## monoclinic HfO2 in P21/c, Ca on Hf's site, net spin 0 μB at charge 0 and 1 μB at charge -1, in a metastable form at charge -1
DD-r2SCAN results
remark: one charge is never the lowest (negative U); the host also self-traps holes; such values missed their lab check
vertical valence-band-to-defect transition energy, initial charge 0: 6.24 eV

## β-silicon nitride in P6₃/m, no. 176, substitutional arsenic on the silicon site, total magnetization (μB): 0 for q = -1, 1 for q = -2
HSE results
remark: it has rearranged away from the named sites; one charge is never the lowest (negative U); such energies were too low in their lab check
Franck-Condon photoionization energy for electron release from charge -2: 2.50 eV
vertical transition energy for radiative hole capture, initial charge state -2: 3.27 eV